Calculated properties

| Crystal | System | Functional | Remark | Result |
|---|---|---|---|---|
| mono-H-terminated Si(100)-(2×1) (one H bonded to each dimer atom) | etch step (*Ge)(*Si)(*SiH)SiF + HF(g) + H2O(g) → (*Ge)(*Si)SiF2 + *SiH2 + H2O(g) (HF breaking the Si-Si dimer bond, with H2O as the proton's relay; Ge in place of one of the site's Si neighbours), A = 1.18 nm² per surface cell | r²SCAN+rVV10 | - | ZPE(TS) − ZPE(adsorbed state) -0.04 eV; zero-point vibrational energy correction to the TS energy, with separated reactants as the zero of energy 0.12 eV; zero-point correction to the co-adsorption energy of both molecules before reaction 0.16 eV; ΔZPE of reaction (separated reactants → separated products) 0.03 eV |
| hydrogen-covered silicon (001)-2×1 surface with a single gallium atom in the nearest like top-layer site without a bond to the reaction site | reaction H* + H* → H2(g) (recombinative desorption) at neighbouring atoms of two dimers in one row (Si-H and Si-H), Ga site unoccupied by H, 2.36 nm² periodic cell | r²SCAN+rVV10 | - | ZPE correction to E_a -0.10 eV; zero-point correction to ΔE_rxn, to the separated products -0.16 eV |
| clean Ge(100)-p(2×2) with buckled dimers | etch step (*Ge)2(*GeCl)GeCl → the surface without it + GeCl2(g) (GeCl2 leaving, with its neighbour's Cl; once the site has reacted with 1 Cl2), A = 1.28 nm² per surface cell | r²SCAN+rVV10 | it's only for a move to another site; other bonds change too; the saddle covers only part of the step; the saddle may be that of another motion | ZPVE correction to the reaction barrier -0.05 eV |
| SiO2(101) surface (α-cristobalite) bearing 4.9 OH/nm² as single silanols | reaction O-H* + Ni(acac)2 → O-Ni(acac)* + Hacac (first ligand exchange), lateral cell area of 1.63 nm² | r²SCAN+rVV10 | its electronic state is in doubt | change in activation energy on including ZPE, with the adsorbed state as the initial state -0.06 eV; ZPE correction to the apparent activation barrier, measured from the separated reactants -0.05 eV |
| amorphous Al2O3 with 7.2 OH per nm² | etch step *Al + *OH + HCl(g) → *Al-Cl + H2O(g) (HCl turning OH into H2O), 1.11 nm² cell | r²SCAN+rVV10 | one patch of a glass that a learned potential made; the saddle covers only a later part of the step; the surface is metastable, as it has a lower form | ZPVE correction to the energy barrier measured from the first point of the pathway 0.09 eV; zero-point vibrational energy correction to the TS energy, with separated reactants as the zero of energy 0.15 eV |
| amorphous AlOF | ligand transfer F* + TiCl4 → Cl* + TiFCl3, which hands Cl to a top Al atom (originally bonded to 4 F and 2 O), A = 1.39 nm² per surface cell | r²SCAN+rVV10 | one site of one small amorphous model; the starting site has a lower form | ZPE(TS) − ZPE(adsorbed state) 0.00 eV; zero-point vibrational energy correction to the TS energy, with separated reactants as the zero of energy 0.04 eV; change in zero-point energy on adsorption, before reaction 0.04 eV |
| Si0.5Ge0.5(100)-(2×1), with one H on each dimer atom | etch step (*Ge)2(*GeH)SiH + HCl(g) → (*Ge)2SiHCl + *GeH2 (HCl breaking the Si-Ge dimer bond), at a site where one Si atom starts bonded to H at 1.49, Ge at 2.38, Ge at 2.39, Ge at 2.44 Å, 1.22 nm² cell | r²SCAN+rVV10 | one random arrangement of the alloy | ZPE(TS) − ZPE(adsorbed state) -0.04 eV; zero-point vibrational energy correction to the TS energy, with separated reactants as the zero of energy -0.03 eV; change in zero-point energy on adsorption, before reaction 0.01 eV; zero-point energy correction to the reaction energy, from separated reactants to product 0.06 eV |
| bare TiO2 anatase (101) | etch step *OH + *OH → *O + H2O(g) (H2O forming from OH and a neighbouring OH; once the site has reacted with 2 HCl), A = 1.16 nm² per surface cell | r²SCAN+rVV10 | the initial surface may have a lower form | ZPVE correction to the reaction barrier -0.07 eV; ZPVE correction to the reaction energy to the isolated products -0.07 eV |
| β-Si3N4(0001) substrate with reactive-site densities of 6.0 NH2/nm² and 6.0 NH/nm² | reaction N-H* + Si2Cl6 → N-Si(SiCl3)Cl2* + HCl (first ligand exchange; SiCl3 = trichlorosilyl), lateral cell area of 1.50 nm² | r²SCAN+rVV10 | - | change in activation energy on including ZPE, with the adsorbed state as the initial state -0.14 eV; ZPE correction to the apparent activation barrier, measured from the separated reactants -0.10 eV; zero-point vibrational contribution to ΔE_ads in the pre-reaction state 0.04 eV |
| otherwise clean Si(001)-2×1, with one C atom in the nearest like top site that isn't bonded to the site | reaction SiH2* → SiH* + H* (decomposition of an adsorbed fragment; the group's H moves to a surface Si atom that is two bonds from its site) bridging the two atoms of one dimer (Si and Si), 2.36 nm² cell | r²SCAN+rVV10 | - | ZPE correction to E_a -0.10 eV |
| bare Ru(0001) surface | reaction Cl* + SiMe3* → SiMe3Cl (ligand's removal by a reducing agent's fragment; following SiMe3Cl → SiMe3* + Cl*; the grafted Si is bonded to three Ru of the surface), lateral cell area of 1.01 nm² | r²SCAN+rVV10 | - | ZPE correction to E_a 0.01 eV; zero-point correction to ΔE_rxn, to the separated products 0.03 eV |
| otherwise uncovered (10-10) surface of AlN | reaction NH2* → NH* + H* (decomposition of an adsorbed fragment; the group's H moves to a surface N atom that is three or more bonds from its site, and its N atom bonds to a surface Al atom that is two bonds from its site) at two bonded surface atoms (Al-NH2 and N-H), lateral cell area of 1.23 nm² | r²SCAN+rVV10 | - | zero-point correction to the activation barrier (from an intermediate) -0.15 eV |